Ag2FrRbTe2 (space group P-3m1) / r²SCAN+rVV10 / electrons per atom (filled shells, Te 5p) 5.0 / band centre from the valence band top (filled shells, Te 5p) -2.14 eV
MoRu2V3 (space group Cmmm) / r2SCAN meta-GGA / electrons per atom (filled shells, V 3d) 3.8 / band centre from the Fermi level (filled shells, V 3d) -2.65 eV / electrons per atom (filled shells, Mo 4d) 5.4 / band centre from the Fermi level (filled shells, Mo 4d) -2.84 eV / electrons per atom (filled shells, Ru 4d) 7.3 / band centre from the Fermi level (filled shells, Ru 4d) -3.51 eV
O2Rb9 (space group P2_1/m) / r²SCAN+rVV10 / electrons per atom (filled shells, Rb 4p) 6.0 / band centre from the Fermi level (filled shells, Rb 4p) -12.93 eV / electrons per atom (filled shells, O 2p) 5.4 / band centre from the Fermi level (filled shells, O 2p) -1.82 eV
Sb3Sr2Zn2 (space group C2/m) / r²SCAN+rVV10 / electrons per atom (filled shells, Zn 3d) 10 / band centre from the valence band top (filled shells, Zn 3d) -7.74 eV / electrons per atom (filled shells, Sb 5s) 1.8 / band centre from the valence band top (filled shells, Sb 5s) -9.58 eV / electrons per atom (filled shells, Sb 5p) 4.6 / band centre from the valence band top (filled shells, Sb 5p) -2.61 eV